{"formula": "CaZnAl4", "sg": "F-43m", "case": "on the lattice of CaMgAl4", "xc": "mBEEF", "density of states within about 0.2 eV of the Fermi energy [states/eV per atom]": 0.432}
{"formula": "Nb4AsP3", "sg": "C2", "case": "+0.75% biaxial strain in the (001) plane", "xc": "mBEEF", "density of states within about 0.2 eV of the Fermi energy [states/eV per atom]": 0.116}
{"formula": "MoCrB2", "sg": "Amm2", "xc": "DFT-PBEsol", "density of states within about 0.2 eV of the Fermi energy [states/eV per atom]": 0.582, "mean carrier speed at the Fermi energy [10⁵ m/s]": 4.100}
{"formula": "Ta5Zr", "sg": "Cmmm", "xc": "HSE12s", "density of states within about 0.2 eV of the Fermi energy [states/eV per atom]": 1.145}
{"formula": "Ba2LiAuAs2", "sg": "P-6m2", "xc": "vdW-DF3-opt2", "density of states within about 0.2 eV of the Fermi energy [states/eV per atom]": 0.028}
{"formula": "Nb2WB6", "sg": "R-3m", "xc": "DFT-HSE06", "density of states within about 0.2 eV of the Fermi energy [states/eV per atom]": 0.341}
{"formula": "CaRu2GeAs", "sg": "I4mm", "case": "-0.5% biaxial strain in the (100) plane", "xc": "DFT (LDA)", "density of states within about 0.2 eV of the Fermi energy [states/eV per atom]": 0.537}
{"formula": "Ti4CN2", "sg": "I4/mmm", "xc": "DFT-PBEsol", "density of states within about 0.2 eV of the Fermi energy [states/eV per atom]": 0.588, "isotropic shear modulus μ (Hill approximation) [GPa]": 137.1, "VRH-averaged elastic modulus E [GPa]": 345.4, "elastic tensor component C12 [GPa]": 158.0, "elastic tensor component C13 [GPa]": 121.3, "elastic tensor component C33 [GPa]": 436.5}
{"formula": "mercury(II) sulfide (HgS)", "sg": "Fm-3m", "case": "on the lattice of PbS", "xc": "DFT-r2SCAN", "density of states within about 0.2 eV of the Fermi energy [states/eV per atom]": 0.602, "mean carrier speed at the Fermi energy [10⁵ m/s]": 3.929}
{"formula": "LaSc3S4", "sg": "Pm-3m", "xc": "SCAN+rVV10", "density of states within about 0.2 eV of the Fermi energy [states/eV per atom]": 0.553}
{"formula": "LaNi3Si", "sg": "P4mm", "xc": "DFT (LDA)", "density of states within about 0.2 eV of the Fermi energy [states/eV per atom]": 0.789}
{"formula": "BaLaNi2P2", "sg": "P-3m1", "case": "on the lattice of BaLaNi2As2", "xc": "DFT-r2SCAN", "density of states within about 0.2 eV of the Fermi energy [states/eV per atom]": 0.404}
{"formula": "YbNi2Si2", "sg": "I4/mmm", "case": "+1.5% biaxial strain in the (100) plane", "xc": "DFT-HSE06", "density of states within about 0.2 eV of the Fermi energy [states/eV per atom]": 0.483, "elastic strain energy [meV atom⁻¹]": 3.947, "average in-plane stress (tensile positive) [GPa]": 3.008}
{"formula": "MgTaRh2", "sg": "Fm-3m", "xc": "SG4", "density of states within about 0.2 eV of the Fermi energy [states/eV per atom]": 0.748, "mean carrier speed at the Fermi energy [10⁵ m/s]": 3.111}
{"formula": "BaYTe2", "sg": "P4/mmm", "xc": "LAK", "density of states within about 0.2 eV of the Fermi energy [states/eV per atom]": 0.479, "mean carrier speed at the Fermi energy [10⁵ m/s]": 5.775}
{"formula": "Cr2InB2", "sg": "Cmmm", "case": "+4.5% uniaxial strain along [010]", "xc": "DFT-r2SCAN", "density of states within about 0.2 eV of the Fermi energy [states/eV per atom]": 0.698, "elastic strain energy [meV atom⁻¹]": 11.25, "stress along the uniaxial loading direction (positive for tension) [GPa]": 7.217}
{"formula": "CaAg2As2", "sg": "P-3m1", "xc": "WC", "density of states within about 0.2 eV of the Fermi energy [states/eV per atom]": 0.542}
{"formula": "TiTaIr2", "sg": "Pm", "xc": "r2SCAN+SOC", "density of states within about 0.2 eV of the Fermi energy [states/eV per atom]": 0.603, "mean carrier speed at the Fermi energy [10⁵ m/s]": 3.565}
{"formula": "TaCuAl", "sg": "I4mm", "xc": "DFT (LDA)", "density of states within about 0.2 eV of the Fermi energy [states/eV per atom]": 0.404, "mean carrier speed at the Fermi energy [10⁵ m/s]": 5.195}
{"formula": "SrCaN4", "sg": "C2", "case": "+2% uniaxial strain along [010]", "xc": "WC", "density of states within about 0.2 eV of the Fermi energy [states/eV per atom]": 0.446, "elastic strain energy [meV atom⁻¹]": 0.910, "stress along the uniaxial loading direction (positive for tension) [GPa]": 1.034}
{"formula": "ZrAg3", "sg": "P6_3/mmc", "xc": "DFT-HSE06", "density of states within about 0.2 eV of the Fermi energy [states/eV per atom]": 0.620, "elastic tensor component C11 [GPa]": 100.5, "elastic tensor component C12 [GPa]": 129.5, "elastic tensor component C13 [GPa]": 69.74, "elastic tensor component C33 [GPa]": 189.1, "elastic tensor component C44 [GPa]": 38.45}
{"formula": "Cu3SbS4", "sg": "I-42m", "case": "on the lattice of Cu3SbSe4", "xc": "DFT-PBEsol", "density of states within about 0.2 eV of the Fermi energy [states/eV per atom]": 0.482}
{"formula": "Mg3Ir2Cu", "sg": "Cmmm", "xc": "vdW-DF-cx", "density of states within about 0.2 eV of the Fermi energy [states/eV per atom]": 0.241}
{"formula": "Ni2PdS4", "sg": "Cmmm", "xc": "DFT-PBEsol", "density of states within about 0.2 eV of the Fermi energy [states/eV per atom]": 0.559}
{"formula": "TiTaGe", "sg": "P4/nmm", "xc": "DFT (LDA)", "density of states within about 0.2 eV of the Fermi energy [states/eV per atom]": 0.574}
{"formula": "Mo3Cu", "sg": "Pm-3n", "xc": "DFT-PBEsol", "remark": "doubtful: the average over energy may be far from the value at the Fermi level itself, and can even change the other way", "density of states within about 0.2 eV of the Fermi energy [states/eV per atom]": 0.770}
{"formula": "Ta2TiGeSi5", "sg": "C2", "xc": "rVV10", "density of states within about 0.2 eV of the Fermi energy [states/eV per atom]": 0.249}
{"formula": "MnRuNiAl", "sg": "F-43m", "xc": "r2SCAN+SOC", "density of states within about 0.2 eV of the Fermi energy [states/eV per atom]": 0.411, "maximum local spin moment [μ_B]": 3.436, "maximum absolute local orbital moment [μ_B]": 0.023}
{"formula": "NiPtCu8", "sg": "P2/m", "xc": "DFT-HSE06", "density of states within about 0.2 eV of the Fermi energy [states/eV per atom]": 0.271}
{"formula": "Ag5Sn", "sg": "P-62m", "xc": "vdW-DF-cx", "density of states within about 0.2 eV of the Fermi energy [states/eV per atom]": 0.316}
{"formula": "RhCu2", "sg": "P-62m", "xc": "DFT-PBEsol", "density of states within about 0.2 eV of the Fermi energy [states/eV per atom]": 0.981, "spin polarization P close to the Fermi level [%]": -1.47, "isotropic shear modulus μ (Hill approximation) [GPa]": 25.94, "VRH-averaged elastic modulus E [GPa]": 74.49, "elastic tensor component C11 [GPa]": 259.1, "elastic tensor component C12 [GPa]": 179.2}
{"formula": "Ge3Pb3C2", "sg": "R3m", "xc": "BEEF-vdW", "density of states within about 0.2 eV of the Fermi energy [states/eV per atom]": 0.266}